Calculated properties

According to DFT-LDA, CrO6Re [P4/mmm] has a density of states at the Fermi level of 0.319 states/eV per atom.
At the DFT (PBE) level, CSi3 [P-4m2] (9 GPa) shows a density of states at the Fermi level of 0.151 states/eV per atom and a mean Fermi velocity of 3.672 10⁵ m/s.
At the rev-vdW-DF2 level, CSi7 [P3m1] (-0.8% uniaxial deformation along [11-20]) shows a density of states at the Fermi level of 0.068 states/eV per atom.
According to DFT (PBEsol), Ge2Ir2Tl [P-3m1] (lattice parameters set to Ir2TlSi2 values) has a density of states at the Fermi level of 0.233 states/eV per atom.
At the DFT (PBE) level, Mo2AlNi [Pmm2] (at 8 GPa) shows a density of states at the Fermi level of 1.112 states/eV per atom and a mean Fermi velocity of 2.328 10⁵ m/s.
At the DFT (r2SCAN) level, ordered Si0.5Ge0.5 [P63/mmc] shows a density of states at the Fermi level of 0.331 states/eV per atom, a mean Fermi velocity of 11.86 10⁵ m/s and an energy relative to the Cm structure of 440.4 meV/atom.
According to DFT (PBEsol), Ba2CuS3 [P-6] has a density of states at the Fermi level of 1.572 states/eV per atom.
At the r2SCAN+rVV10 level, WNbS2Te2 [P3m1] shows a density of states at the Fermi level of 0.794 states/eV per atom.
At the rev-vdW-DF2 level, BiCuH4 [Cmmm] (4 GPa) shows a density of states at the Fermi level of 0.205 states/eV per atom.
At the vdW-DF-cx level, Pd2AuAg [C2/m] (at 10 GPa) shows a density of states at the Fermi level of 0.508 states/eV per atom and a mean Fermi velocity of 5.804 10⁵ m/s.
At the DFT (PBEsol) level, BiMg2N4V [I-4m2] (lattice parameters set to Mg2BiNbN4 values) shows a density of states at the Fermi level of 0.332 states/eV per atom.
At the DFT (PBE) level, rutile NbO2 shows a density of states at the Fermi level of 0.555 states/eV per atom.
According to DFT-LDA, MnNiPdPt [Pmmm] has a density of states at the Fermi level of 1.011 states/eV per atom, a mean Fermi velocity of 3.033 10⁵ m/s, a spin polarisation near the Fermi level of -4.19 % and a largest spin moment on one atom of 3.478 μB.
According to revTPSS, AlBi2O6Ti [P4/mmm] has a density of states at the Fermi level of 0.297 states/eV per atom.
According to DFT (r2SCAN), NiO6Pr2Ti [Fm-3m] has a density of states at the Fermi level of 2.043 states/eV per atom, a spin polarisation near the Fermi level of 100 % and a largest spin moment on one atom of 2.032 μB.
According to DFT (PBE), CFe4SnTi2 [P4/mmm] (ε_biax = -3.6% in the (100) plane) has a density of states at the Fermi level of 0.118 states/eV per atom.
At the optB88-vdW level, WReS2Se2 [P-6m2] (at 4 GPa) (remark: doubtful) shows a density of states at the Fermi level of 0.396 states/eV per atom.
At the DFT (PBEsol) level, AgNi [R-3m] shows a density of states at the Fermi level of 1.036 states/eV per atom and a mean Fermi velocity of 3.279 10⁵ m/s.
According to PW91, Cu [Fm-3m] (+1% uniaxial strain along [111]) has a density of states at the Fermi level of 0.295 states/eV per atom, a mean Fermi velocity of 11.24 10⁵ m/s, an energy relative to the unstrained cell of 0.507 meV/atom and a uniaxial stress, positive in tension of 1.022 GPa.
According to DFT (PBE), CuO6Sn2Zn [R3] (4 GPa) has a density of states at the Fermi level of 0.476 states/eV per atom, a spin polarisation near the Fermi level of -100 % and a largest spin moment on one atom of 0.633 μB.
According to rSCAN, MoN [P63/mmc] (-2% biaxial strain in the (0001) plane) has a density of states at the Fermi level of 0.330 states/eV per atom.
At the DFT (PBEsol) level, CNNbZr [P4/mmm] (under uniaxial strain of -1.5% in the [100] direction, other dimensions fixed) shows a density of states at the Fermi level of 0.348 states/eV per atom, a mean Fermi velocity of 7.938 10⁵ m/s, an energy relative to the unstrained cell of 4.703 meV/atom and a uniaxial stress, positive in tension of -8.591 GPa.
At the WC level, Hg3Sn [C2/m] (lattice parameters set to In3Sn values) (remark: doubtful) shows a density of states at the Fermi level of 0.312 states/eV per atom and a mean Fermi velocity of 9.862 10⁵ m/s.
According to WC, CuNiV [Imm2] has a density of states at the Fermi level of 0.683 states/eV per atom and a mean Fermi velocity of 3.539 10⁵ m/s.